{"formula": "Mg₃Ga", "sg": "#166", "case": "Si on the Ga site (site 1 of 2), 1 in every 8 substituted", "xc": "r²SCAN", "lattice constant a [Å]": 6.090, "unit-cell edge length c [Å]": 29.77, "⟨d⟩ from the doped site to its 12 NNs [Å]": 3.024, "change in average atomic volume [%]": -0.621}
{"formula": "tetragonal strontium titanate", "case": "F on the O site (6-fold site), 4.17% F doping", "xc": "r²SCAN", "lattice constant a [Å]": 5.529, "unit-cell edge length c [Å]": 7.886, "⟨d⟩ from the doped site to its 2 NNs [Å]": 2.114, "change in average atomic volume [%]": 0.668}
{"formula": "MgTi₅N₆", "sg": "#12", "case": "Sn on the Ti site (site 1 of 3), 1 in every 15 substituted", "xc": "r²SCAN", "lattice constant a [Å]": 5.222, "lattice constant b [Å]": 9.054, "unit-cell edge length c [Å]": 5.220, "⟨d⟩ from the doped site to its 6 NNs [Å]": 2.152, "change in average atomic volume [%]": 2.047}
{"formula": "MgHg₃Te₄", "sg": "#31", "xc": "r²SCAN", "lattice constant a [Å]": 9.244, "lattice constant b [Å]": 7.999, "unit-cell edge length c [Å]": 7.594}